According to DFT (r2SCAN), a (100)-oriented Cu<sub>2</sub>InFeSe<sub>4</sub> surface (space group I-42m) (5.6 Å film) has a work function of 5.39 eV. According to rev-vdW-DF2, a (110)-oriented orthorhombic palladium monosilicide surface (5.8 Å film) has a work function of 4.82 eV. At the vdW-DF3-opt2 level, a (100)-oriented RuIn<sub>3</sub> surface (space group P4<sub>2</sub>/mnm) (7.0 Å film) (remark: doubtful) shows a work function of 4.22 eV. At the DFT (r2SCAN) level, a (001) film of RhPtPd4 (about 13 Å thick (on the ordered crystal's own axes), with Cu for the outermost Pd) (remark: doubtful) shows a work function of 4.79 eV.